1. antiferrodistortive SrTiO3, n-type conduction: r2SCAN+SOC maximum PF/τ at 300 K 27 ×10¹⁰ W/(m K² s), maximum PF/τ at 600 K 70 ×10¹⁰ W/(m K² s), maximum PF/τ at 900 K 110 ×10¹⁰ W/(m K² s)